First-principles data

Compound, System, Theory, Remark, Result
InGaZnO4 (space group R3m) with 4% W substitution on the Zn sublattice (4.9×10²⁰ cm⁻³), "layered crystal, Ga and Zn never sharing a layer, neutral dopant supercell, cell not relaxed after doping (undoped r2SCAN lattice), 3m site, no spin-orbit", r2SCAN, not checked against measurements, M_tot per dopant 2.02 μ_B; magnetic moment of the tungsten atom 1.49 μ_B; contribution of W's neighbours to the magnetic moment 0.13 μ_B
"O-doped 4H-SiC (P6₃mc, 1.56% of Si sites substituted, 7.6×10²⁰ cm⁻³)", "periodic array of neutral dopants, hexagonal site beside 4 C, at the undoped r2SCAN lattice, site symmetry m, no SOC", TASK on r2SCAN geometries, "not checked against measurements; another form is close in energy, and other methods may prefer it", M_tot per dopant 2 μ_B; magnetic moment of the oxygen atom 0.14 μ_B; contribution of O's neighbours to the magnetic moment 0.85 μ_B
"O-substituted AlP (F-43m, P-site dopant fraction 6.25%, dopant concentration 1.5×10²¹ cm⁻³)", "periodically repeated neutral impurity with 3m point symmetry, at the pure host's r2SCAN lattice constants, SOC not included", r2SCAN, not checked against measurements, M_tot per dopant 1 μ_B; magnetic moment of the oxygen atom 0.06 μ_B; contribution of O's neighbours to the magnetic moment 0.17 μ_B
"heavily sulfur-doped AlN (P63mc, 6.25% of the nitrogen replaced, 3.0×10²¹ dopant atoms/cm³)", "periodic neutral impurities, r2SCAN lattice of the undoped host, spin-orbit coupling neglected", TASK on r2SCAN geometries, not checked against measurements, M_tot per dopant 1 μ_B; magnetic moment of the sulfur atom 0.00 μ_B; contribution of S's neighbours to the magnetic moment 0.25 μ_B
C2/m β-Ga2O3 with 4.17% Te-for-Ga substitution (1.6×10²¹ dopants per cm³), "uncharged dopants in a regular array, each next to 6 oxygen atoms, r2SCAN lattice as before doping, mirror-only site symmetry, SOC ignored", TASK on r2SCAN geometries, "not checked against measurements; another form is close in energy, and other methods may prefer it", M_tot per dopant 1 μ_B; magnetic moment of the tellurium atom 0.55 μ_B; contribution of Te's neighbours to the magnetic moment 0.25 μ_B
"Ce-doped β-Ga2O3 (C2/m, 1.67% of Ga sites substituted, 6.3×10²⁰ cm⁻³)", "neutral dopant in a periodic supercell, site coordinated by 6 O, undoped r2SCAN lattice parameters, without SOC", LAK on r2SCAN geometries, "not checked against measurements; dopant states pin the Fermi level, so the carrier count is an estimate", M_tot per dopant 0.83 μ_B; magnetic moment of the cerium atom 0.85 μ_B; contribution of Ce's neighbours to the magnetic moment -0.04 μ_B
InGaZnO4 (R3m) with Pb on 6.25% of the In sites (7.7×10²⁰ cm⁻³), "crystal with Ga and Zn in separate layers, periodic array of neutral dopants, at the undoped r2SCAN lattice, no spin-orbit coupling", LAK on r2SCAN geometries, not checked against measurements; its carriers are neither clearly free nor bound, M_tot per dopant 0.99 μ_B; magnetic moment of the lead atom 0.32 μ_B; contribution of Pb's neighbours to the magnetic moment 0.60 μ_B
"MgZnO2 (space group 26, Pmc2₁) with an Mo concentration of 6.6×10²⁰ cm⁻³ on Zn sites (3.12% of them)", "ordered alloy, periodic array of neutral dopants, at the undoped r2SCAN lattice, site symmetry 1, no spin-orbit coupling", r2SCAN, "not checked against measurements; another form is close in energy, and other methods may prefer it", M_tot per dopant 2.99 μ_B; magnetic moment of the molybdenum atom 2.33 μ_B; contribution of Mo's neighbours to the magnetic moment 0.22 μ_B
"Re-doped HfS2 (P3̅m1), 11.1% Re_Hf, 1.7×10²¹ cm⁻³", "layered crystal in bulk form, neutral dopant superlattice, r2SCAN+rVV10 cell parameters of the undoped host, SOC excluded", LAK on r2SCAN+rVV10 geometries, not checked against measurements, M_tot per dopant 3 μ_B; magnetic moment of the rhenium atom 2.33 μ_B; contribution of Re's neighbours to the magnetic moment 0.17 μ_B
lead-doped R3m InGaZnO4 with a dopant concentration of 1.4×10²¹ cm⁻³ (11.1% of the indium sites), "Ga/Zn layer-ordered crystal, periodic neutral dopants, pristine r2SCAN cell, no SOC", HSE06 on r2SCAN geometries, not checked against measurements, M_tot per dopant 1 μ_B; magnetic moment of the lead atom 0.34 μ_B; contribution of Pb's neighbours to the magnetic moment 0.60 μ_B
"P-substituted 2H-MoTe2 (P63/mmc, 1% of Te replaced, N_P = 2.6×10²⁰ cm⁻³)", "layered crystal in bulk form, neutral dopant superlattice, r2SCAN+rVV10 cell parameters of the undoped host, SOC excluded", r2SCAN on r2SCAN+rVV10 geometries, not checked against measurements, M_tot per dopant 0.98 μ_B; magnetic moment of the phosphorus atom 0.17 μ_B; contribution of P's neighbours to the magnetic moment 0.18 μ_B
AlSb (F-43m) at a substitutional C doping level of 5.4×10²⁰ cm⁻³ (Al-site dopant fraction x = 3.12%), "ordered neutral dopants, undoped-host lattice (r2SCAN+rVV10), site sym. -43m", r2SCAN, not checked against measurements; the moment in the relaxation may come from a coarse k-mesh, M_tot per dopant 0.18 μ_B
"Si:Mg (Fd-3m, [Mg] = 7.7×10²⁰ cm⁻³, 1.56% of Si sites)", "periodic neutral impurities, r2SCAN lattice of the undoped host, spin-orbit coupling neglected", LAK on r2SCAN geometries, not checked against measurements; its carriers are neither clearly free nor bound, M_tot per dopant 1.96 μ_B; magnetic moment of the magnesium atom 0.06 μ_B; contribution of Mg's neighbours to the magnetic moment 0.42 μ_B
ZnTe (F-43m) at a substitutional Cu doping level of 5.6×10²⁰ cm⁻³ (Zn-site dopant fraction x = 3.12%), "ordered doping with neutral centers, lattice parameters constrained to undoped r2SCAN+rVV10 values, excluding spin-orbit coupling", TASK on r2SCAN geometries, not checked against measurements, M_tot per dopant 0.40 μ_B; magnetic moment of the copper atom 0.09 μ_B; contribution of Cu's neighbours to the magnetic moment 0.11 μ_B
4H-SiC (P63mc) with Bi on 0.781% of the Si sites (3.8×10²⁰ cm⁻³), "periodic array of neutral dopants, site beside 4 C (quasi-cubic), at the undoped r2SCAN lattice, site symmetry 3m, no spin-orbit coupling", TASK on r2SCAN geometries, "not checked against measurements; another form is close in energy, and other methods may prefer it", M_tot per dopant 0.82 μ_B; magnetic moment of the bismuth atom 0.13 μ_B; contribution of Bi's neighbours to the magnetic moment 0.31 μ_B
InAlP2 (P-4m2) with 3.12% of the P sites occupied by Si (6.8×10²⁰ cm⁻³), "ordered alloy, periodically repeated neutral dopants, lattice constants fixed at the undoped r2SCAN values, no SOC", LAK on r2SCAN geometries, not checked against measurements, M_tot per dopant 1 μ_B; magnetic moment of the silicon atom 0.15 μ_B; contribution of Si's neighbours to the magnetic moment 0.14 μ_B
InAlP2 (P-4m2) with 3.12% of the P sites occupied by Ge (6.8×10²⁰ cm⁻³), "ordered alloy, periodically repeated neutral dopants, lattice constants fixed at the undoped r2SCAN values, no SOC", r2SCAN, not checked against measurements, M_tot per dopant 0.99 μ_B; magnetic moment of the germanium atom 0.18 μ_B; contribution of Ge's neighbours to the magnetic moment 0.11 μ_B
InAs (F-43m) with Zr on 3.12% of the In sites (5.6×10²⁰ cm⁻³), "periodic array of neutral dopants, at the undoped r2SCAN+rVV10 lattice, site symmetry 222, no spin-orbit coupling", TASK on r2SCAN geometries, "not checked against measurements; another form is close in energy, and other methods may prefer it; dopant states pin the Fermi level, so the carrier count is an estimate", M_tot per dopant 0.93 μ_B; magnetic moment of the zirconium atom 0.59 μ_B; contribution of Zr's neighbours to the magnetic moment -0.09 μ_B
MgZnO2 (Pmc21) with Nb on 12.5% of the Mg sites (2.6×10²¹ cm⁻³), "ordered alloy, periodic array of neutral dopants, at the undoped r2SCAN lattice, no spin-orbit coupling", TASK on r2SCAN geometries, not checked against measurements, M_tot per dopant 2.12 μ_B; magnetic moment of the niobium atom 1.58 μ_B; contribution of Nb's neighbours to the magnetic moment 0.01 μ_B
"I-substituted 2H-MoTe2 (P63/mmc, 2.08% of Te replaced, N_I = 5.4×10²⁰ cm⁻³)", "layered crystal in bulk form, neutral dopant superlattice, r2SCAN+rVV10 cell parameters of the undoped host, SOC excluded", TASK on r2SCAN+rVV10 geometries, not checked against measurements, M_tot per dopant 0.82 μ_B; magnetic moment of the iodine atom 0.01 μ_B; contribution of I's neighbours to the magnetic moment 0.89 μ_B